Computed values

Q: What does PBEsol give for Mg4Rh7Ge6 in Im-3m?
A: The shear modulus μ is 59 GPa and the Young's modulus is 156 GPa.

Q: What does r2SCAN give for TaWCuAl3 in P63mc?
A: The shear modulus μ is 133 GPa and the Young's modulus is 324 GPa.

Task: estimate the r2SCAN result for hexagonal Al3C3La in P63mc.
Answer: shear modulus μ 113 GPa and Young's modulus 269 GPa

Task: estimate the r2SCAN result for ThTaN3 in R3c.
Answer: shear modulus μ 84 GPa and Young's modulus 221 GPa

Task: estimate the r2SCAN result for Lu3Al3V2O12 in Ia-3d.
Answer: shear modulus μ 91 GPa and Young's modulus 235 GPa

Task: estimate the r2SCAN+U result for cubic Cu6O8Sn in Fm-3m.
Answer: shear modulus μ 42 GPa and Young's modulus 114 GPa

Q: What does r2SCAN+U give for orthorhombic MgNbO6W in P21212?
A: The shear modulus μ is 79 GPa and the Young's modulus is 203 GPa.

Q: What does r2SCAN give for orthorhombic LaNiRu in Imma?
A: The shear modulus μ is 31 GPa and the Young's modulus is 86 GPa.

Q: What does r2SCAN give for tetragonal GaMnPdRh in I-4m2?
A: The shear modulus μ is 72 GPa and the Young's modulus is 189 GPa.

Q: What does r2SCAN give for orthorhombic BCuIr in Fdd2?
A: The shear modulus μ is 72 GPa and the Young's modulus is 193 GPa.

Q: What does r2SCAN give for monoclinic Ba3PtS4Se2Zr in Cc?
A: The shear modulus μ is 22 GPa and the Young's modulus is 58 GPa.

Task: estimate the r2SCAN result for PbO2 in Pa-3.
Answer: shear modulus μ 19 GPa and Young's modulus 54 GPa